At the TASK level, V_O defect in the interface region of Al2O3 on GaN(0001) (2.9 Å inside the a-Al2O3 layer, measured from interface 2 with the N-face (000-1) of GaN, site bonded to 3 Al atoms) (remark: one site in one model; includes a wider rearrangement of the stack; a lower structure may be missing; the same calculation in HSE06 missed its lab check) shows a thermodynamic charge transition level ε(+2/0) referenced to the GaN valence band maximum of 1.25 eV.
At the HISS level, an O vacancy with added H near the interface of SiO2 on the polar faces of GaN (amorphous SiO2 on GaN(0001) (Ga face), interface no. 1, 0.7 Å from the interface into the SiO2) (remark: one site in one model; the passivant doesn't stay bonded at the defect; the same calculation in HSE06 missed its lab check) shows a thermodynamic charge transition level ε(+3/+1) referenced to the GaN valence band maximum of 1.44 eV.